| compound | space group | method | result |
|---|---|---|---|
| MnGeON | P4/nmm | r2SCAN+rVV10 | largest spin magnetic moment in an atom-centered sphere 2.88 μB |
| Cs₄RhO₅ | I4 | DFT (r2SCAN) | largest spin magnetic moment in an atom-centered sphere 1.11 μB |
| RbURuO₆ | Imma | DFT (r2SCAN) | largest spin magnetic moment in an atom-centered sphere 1.29 μB; mean spin-splitting energy over the uppermost 1 eV of the occupied bands 0.029 eV; avg. spin splitting (CBM to CBM + 1 eV) 0.035 eV; ΔE (lowest non-altermagnetic order minus lowest altermagnetic order) -0.1 meV per magnetic atom |
| FeSb(P₂O₇)₂ | Pna2₁ | r2SCAN+U | largest spin magnetic moment in an atom-centered sphere 4.10 μB; mean spin-splitting energy over the uppermost 1 eV of the occupied bands 0.005 eV; avg. spin splitting (CBM to CBM + 1 eV) 0.00 eV; ΔE (lowest non-altermagnetic order minus lowest altermagnetic order) 0.2 meV per magnetic atom |